First-principles data

compound, symmetry, case, theory, result, experiment
LiCrGe2O6, R3, -, r²SCAN, incompressibility 196 GPa, -
LiLuO2, I4_1/amd, -, HSE, theoretical energy gap 5.90 eV, -
Ca2Yb2Sb2O, I4/mmm, -, r2SCAN+rVV10, mean atomic volume 24.9 Å3/atom, -
Li2P2S6, Pnnm, -, TASK, theoretical E_g^dir − E_g (TASK) 0.15 eV, -
Hf2Nb2S5, P3m1, -, r2SCAN+rVV10, mean atomic volume 17.4 Å3/atom, -
Cs2AgAuCl6, P-1, -, HISS, theoretical bandgap energy E_g from HISS 2.55 eV; theoretical HISS minimum direct gap minus fundamental gap 0.03 eV, -
TlTaO3, I4_1md, -, r²SCAN, magnetic moment per atom 0.00 μB per atom, -
Hf2GeSi, P-4m2, no spin, r²SCAN, calculated density 6.85 g/cc; cohesive energy per atom 4.96 eV/atom, -
HgTl2S, R-3m, no spin, r2SCAN+rVV10, mean atomic volume 29.0 Å3/atom, -
SrCa2Mn2O7, I4/mmm, -, r²SCAN, shear modulus of elasticity 105.4 GPa; elastic modulus 262 GPa, -
BaSrPb, Pnma, -, r²SCAN, calculated density 5.64 g/cc; energy relative to competing phases -27 meV/atom; cohesive energy per atom 2.97 eV/atom, -
YSeF, I4/mmm, -, r²SCAN, theoretical minimum direct energy gap 2.80 eV, -
Mg2ScO2(BO3), P2/m, -, r²SCAN, theoretical energy gap 2.03 eV, -
YScSb, P4/nmm, -, GGA-PBE, calculated density 5.49 g/cc; energy relative to competing phases -54 meV/atom; cohesive energy per atom 4.55 eV/atom; electronic density of states at the Fermi level N(E_F) 0.79 per eV per atom, -
RbBiSiS4, P2_1/c, -, r2SCAN+rVV10, E_f -0.94 eV/atom, -
Na2CoO3, C2/m, -, r2SCAN+U, calculated density 4.21 g/cc; energy relative to competing phases 43 meV/atom, -
Li3Sr3Ni4N4, Immm, -, "PBEsol+DMFT at 600 K, paramagnetic", DMFT mass enhancement 1.4; coefficient of the T-linear electronic heat capacity per formula unit in DMFT 21.8 mJ/(mol K²); highest DMFT-calculated instantaneous local moment along the quantization axis 0.99 μ_B; largest dynamically screened local magnetic moment along a single axis in the paramagnetic phase (DMFT) 0.1 μ_B; band gap of the paramagnetic state from DMFT 0.0 eV, -
LiTaTeO6, P-1, -, r²SCAN, magnetic moment per atom 0.00 μB per atom, -
BaB2O4, R3c, -, r²SCAN, calculated density 3.83 g/cc; energy relative to competing phases -15 meV/atom; cohesive energy per atom 6.58 eV/atom, "density 3.85 g/cm³ (β, calculated from X-ray cell, X-ray diffraction)"
K2Na2Zn2PbGe, Pmmn, -, HSE, theoretical energy gap 0.26 eV, -
Ba2SeCl2, P-3m1, -, HSE, theoretical energy gap 4.26 eV, -
BaSbCl, P4/nmm, -, r²SCAN, E_f -1.91 eV/atom, -
LaCuNb2O7, P4/mmm, -, r²SCAN, calculated density 4.72 g/cc; energy relative to competing phases 59 meV/atom; cohesive energy per atom 6.47 eV/atom, -
Ag2InAlSe4, I-4, -, r2SCAN+rVV10, magnetic moment per atom 0.00 μB per atom, -